RbTlPu2Cl8 (P2/m) | r2SCAN+rVV10 | calculated band gap 1.1 eV
PdP3O9 (Cc) | r2SCAN | gap slope with pressure 22.6 meV/GPa | calculated gap slope with log volume -1.46 eV | calculated least direct gap slope with log volume -2.11 eV | log moment slope with log volume -0.03 | hydrostatic bulk modulus 64.9 GPa
BaAg2GaGe (P4/nmm) | r2SCAN | quadrupole coupling size (Ga) 10.4 MHz | highest NQR line (Ga) 5.21 MHz | field gradient Vzz (Ge) 4.50 ×10²¹ V/m² | field gradient's asymmetry (Ge) 0.00 | quadrupole coupling size (Ge) 21.3 MHz | highest NQR line (Ge) 3.55 MHz
Li4CeO4 (Cmcm) | HSE06 | calculated least direct gap 3.70 eV | calculated band gap with spin-orbit coupling 3.62 eV | calculated least direct gap with spin-orbit coupling 3.62 eV